First-principles data

Task: estimate the DFT (r2SCAN) result for Cs2GeF2Br3Cl [Fmm2, orthorhombic] (remark: doubtful: the cell and its end members may not have kept one structure).
Answer: enthalpy of mixing ΔH_mix from the I4/mmm end members Cs2GeF2Cl4 and Cs2GeF2Br4 2.321 meV atom⁻¹

Task: estimate the TM result for a neutral vacant iridium site (Va_Ir) in intermetallic MnIrCoAl [F-43m, cubic] (32-atom cell).
Answer: density of states N(E) averaged over approximately E_F ± 0.4 eV 0.677 states/eV per atom, DOS spin polarization near E_F 55.22 %, net spin magnetisation per cell 29.57 μ_B and highest spin moment of any atom 3.033 μ_B

Task: estimate the DFT (PBEsol) result for the (001) surface of Ru2Ni [Cmcm] (6.3 Å film).
Answer: work function Φ 5.23 eV

Task: estimate the optB88-vdW result for a (110) film of YScAgCu (about 10 Å thick, with Lu for the outermost Y).
Answer: work function Φ 3.58 eV

Q: What does hybrid DFT (HSE06) give for Hg substituting for Cd in CdZn3Te4 [P1] (1 in 4) (remark: doubtful: it includes the strain energy of another functional's geometry)?
A: The substitutional energy is 0.62 eV.

Q: What does hybrid DFT (HSE06) give for a neutral Ga vacancy (next to 4 P) in Ga4NP2Sb [Pmm2] (32-atom cell)?
A: The density of states N(E) averaged over approximately E_F ± 0.4 eV is 0.112 states/eV per atom.

Q: What does DFT (r2SCAN) give for a neutral vacant arsenic site (Va_As) (site 1 of 2) in Sc6SbAs3S2 [P-1, triclinic] (36-atom cell, from the pure elements)?
A: The formation energy E_f is 3.79 eV.

Q: What does hybrid DFT (HSE06) give for intermetallic CaAgCu4 [I-4m2, tetragonal]?
A: The density of states N(E) averaged over approximately E_F ± 0.4 eV is 0.325 states/eV per atom, the Voigt–Reuss–Hill shear modulus is 25.87 GPa, the isotropic Young's modulus in the Voigt–Reuss–Hill (VRH) scheme is 70.08 GPa, the C11 is 112.6 GPa, the C12 is 62.85 GPa and the C13 is 64.86 GPa.

Q: What does DFT (PBEsol) give for spinel ZnGa2O4 [Fd-3m, cubic]?
A: The E_form is -1.89 eV per atom.

Q: What does DFT (PBEsol) give for a tantalum-on-zirconium substitution (Ta_Zr) in barium zirconium palladium oxide Ba2ZrPdO6 [Fm-3m, cubic] (1 in 4) (remark: doubtful)?
A: The net spin magnetisation per cell is 0.106 μ_B and the highest spin moment of any atom is 0.022 μ_B.

Task: estimate the hybrid DFT (HSE06) result for the (010) surface of BaSrCrO4 [P21/m] (5.8 Å film).
Answer: theoretical band-gap energy 3.08 eV

Q: What does DFT (r2SCAN) give for the intermetallic PdAuNiSn2(11-20) surface [P3m1, trigonal] (8.7 Å film)?
A: The average distance from each atom to its closest neighbor is 2.604 Å, the z_max − z_min of the slab's atomic positions is 7.034 Å and the shortest interatomic contact is 2.476 Å.

Task: estimate the hybrid DFT (HSE06) result for a neutral Pt vacancy (site 1 of 4) in Hf2Pt9Sb [P4/mmm] (24-atom cell).
Answer: density of states N(E) averaged over approximately E_F ± 0.4 eV 0.267 states/eV per atom

Task: estimate the HSE06@PBE result for a sheet of BiSb3SeTe5 [Cm] (1 layer).
Answer: theoretical E_g^dir 1.260 eV

Q: What does BEEF-vdW give for La2Pt2Si3Ge [Amm2, orthorhombic]?
A: The theoretical band-gap energy is 0.00 eV.

Q: What does PET-OMat-S (machine-learned potential) give for intermetallic Hf3ZrCo4Zn4 [Cm, monoclinic]?
A: The Voigt–Reuss–Hill shear modulus is 61.14 GPa, the isotropic Young's modulus in the Voigt–Reuss–Hill (VRH) scheme is 160.3 GPa, the highest Γ-point phonon frequency of the simulation cell is 252.3 cm^-1, the enthalpy of mixing ΔH_mix from the Cmcm end members ZrCoZn and HfCoZn is 0.789 meV atom⁻¹, the polycrystalline Poisson's ratio ν (Hill average) is 0.311 and the isotropic aggregate V_P is 4.665 km/s.

Q: What does HISS give for the (100) surface of SrAu2SiSe4 [I222] (9.8 Å film)?
A: The ionization energy is 6.01 eV.

Q: What does N12-SX give for the (100) surface of Ba2InO3Br [P4/nmm] (4.2 Å film)?
A: The theoretical band-gap energy is 2.82 eV.

Task: estimate the r²SCAN+SOC result for a neutral tellurium-on-bismuth antisite (Te_Bi) in indium bismuth telluride In4BiTe3 [I4/mmm, tetragonal] (32-atom cell).
Answer: density of states N(E) averaged over approximately E_F ± 0.4 eV 0.378 states/eV per atom

Task: estimate the r²SCAN+rVV10 result for Mo substituting for Ni in NiTa2O6 [P42/mnm] (1 in 4).
Answer: substitutional energy 0.28 eV

Task: estimate the BEEF-vdW result for a gallium-on-zinc substitution (Ga_Zn) (4-fold site) in intermetallic Ba2Zn3In2 [C2/m, monoclinic] (1 in 12) (remark: doubtful: it includes the strain energy of another functional's geometry).
Answer: substitutional energy -0.37 eV

Task: estimate the DFT-LDA result for a tungsten-on-molybdenum substitution (W_Mo) in H2MoO3Cl2 [Pmn2_1, orthorhombic] (1 in 4) (remark: doubtful: it includes the strain energy of another functional's geometry).
Answer: substitutional energy -0.56 eV

Q: What does DFT (r2SCAN) give for intermetallic Nb3Co [Pm-3n, cubic]?
A: The crystal density is 8.687 g/cm^3, the average distance from each atom to its closest neighbor is 2.601 Å, the a-axis length is 5.054 Å and the mean nearest-neighbour (NN) distance of cobalt for a coordination number of 12 is 2.825 Å.

Task: estimate the DFT-LDA result for Sn substituting for Pb in PbO2 [Pnma] (1 in 8).
Answer: density of states N(E) averaged over approximately E_F ± 0.4 eV 0.470 states/eV per atom

Task: estimate the hybrid DFT (HSE06) result for a neutral C interstitial in ScTi2InC [P4/mmm] (30-atom cell).
Answer: density of states N(E) averaged over approximately E_F ± 0.4 eV 0.421 states/eV per atom

Task: estimate the DFT (r2SCAN) result for the platinum palladium germanide PtPd2Ge4 [P-1, triclinic].
Answer: density of states N(E) averaged over approximately E_F ± 0.4 eV 0.333 states/eV per atom

Q: What does TPSSh give for the rubidium potassium silver phosphide RbKAgP [Amm2, orthorhombic]?
A: The theoretical widest gap in the density of states around E_F is 1.715 eV and the theoretical energy gap between occupied and unoccupied states is 1.715 eV.

Task: estimate the hybrid DFT (HSE06) result for a neutral Pb vacancy in Pb2CoTeO6 [C2/m] (30-atom cell).
Answer: maximum host-atom displacement 0.436 Å

Task: estimate the HISS result for the (11-20) surface of Co3Cu [R-3m] (6.1 Å film) (remark: doubtful: it includes the strain energy of another functional's geometry).
Answer: γ_surf 1.53 J/m²

Q: What does optPBE-vdW give for Y2VRh3 [R-3m]?
A: The E_form is -0.73 eV per atom.

Q: What does DFT-LDA give for the lutetium scandium niobium silicide LuScNb2Si2 [P4mm, tetragonal]?
A: The density of states N(E) averaged over approximately E_F ± 0.4 eV is 0.784 states/eV per atom.

Q: What does DFT (PBEsol) give for a neutral vacant titanium site (Va_Ti) (15-fold site) in titanium copper antimonide Ti5CuSb2 [C2/c, monoclinic] (32-atom cell)?
A: The density of states N(E) averaged over approximately E_F ± 0.4 eV is 1.177 states/eV per atom.